DFT results

Calculations on the reaction CHCHCH* + O* → CHCHC* + OH* on Rh(211) with harmonic transition-state theory on optB88-vdW//rev-vdW-DF2 (remark: the same calculation in rev-vdW-DF2 missed its lab check on barriers) yield a log10 of the forward rate constant in s⁻¹ (200 °C, per site at unit coverages) of 2.3, a log10 of the forward rate constant in s⁻¹ (300 °C, per site at unit coverages) of 4.2, a log10 of the forward rate constant in s⁻¹ (400 °C, per site at unit coverages) of 5.5 and a log10 of the backward rate constant in s⁻¹ (300 °C, per site at unit coverages) of -1.3.